4H-silicon carbide (P63mc) by PET-OMat-S (machine-learned potential) -> formation energy per atom -0.26 eV atom⁻¹; vs measured: formation enthalpy -66.6 kJ/mol (4H)
cubic Al3Cu (Pm-3m), (111)-oriented surface, t_film = 11.2 Å by GGA-PBE -> N(E) within ~0.2 eV of EF 0.380 states/eV per atom
PdNiSi2 (Pmn21), (100) surface, 10.2 Å film by GGA-PBE -> work function 4.74 eV
monoclinic WNb3O8 (C2/m) by PET-OMAD-S (machine-learned potential) -> cell volume per atom 11.5 Å³/atom